Simulation summary

[HSE06] triclinic K2MgSSe3Zr [P1]: computed band gap = 1.71 eV